Simulation summary

r2SCAN+D4 gives HfNI [Cmcm] a magnetic moment per atom of 0.00 μB per atom.

r2SCAN+rVV10 gives In2Se2S [Cc] a magnetic moment per atom of 0.00 μB per atom.

r2SCAN+rVV10 predicts that InCuSi₂As₄ [I4̄] has a magnetic moment per atom of 0.00 μB per atom.

r2SCAN+rVV10 predicts that the cesium copper zinc telluride Cs₃Cu₂Zn₂Te₇ [C2/m] has a magnetic moment per atom of 0.00 μB per atom.

r2SCAN gives the tantalum nickel boride TaNiB₂ [Pnma] a magnetic moment per atom of 0.00 μB per atom.

r2SCAN gives the hafnium platinum germanide HfPtGe [Pnma] a magnetic moment per atom of 0.00 μB per atom.

r2SCAN gives the calcium iridium arsenide CaIrAs [P2₁3] a magnetic moment per atom of 0.00 μB per atom.

PBE gives the yttrium magnesium germanide Y₂MgGe₂ [P4/mbm] a magnetic moment per atom of 0.00 μB per atom.

PBE predicts that the Ti-Ni-Zn compound TiNi₂Zn₂ [I4/mmm] has a magnetic moment per atom of 0.00 μB per atom.

r2SCAN gives ScAl2Si [I4/mmm] a magnetic moment per atom of 0.00 μB per atom.

r2SCAN gives LaPt2Al2 [I4/mmm] a magnetic moment per atom of 0.00 μB per atom.

r2SCAN+rVV10 gives the zirconium copper silicide ZrCuSi [Pnma] a magnetic moment per atom of 0.00 μB per atom.

r2SCAN predicts that the Zr-Re-Ni compound Zr₂ReNi [Fm3̄m] has a magnetic moment per atom of 0.00 μB per atom.

r2SCAN+rVV10 predicts that MoBa₃O₃N₂ [I4cm] has a magnetic moment per atom of 0.00 μB per atom.

r2SCAN+rVV10 predicts that the zirconium germanide ZrGe [Fm3̄m] has a magnetic moment per atom of 0.00 μB per atom.

r2SCAN+rVV10 gives the lithium thallium magnesium telluride LiTlMg₂Te₃ [P3m1] a magnetic moment per atom of 0.00 μB per atom.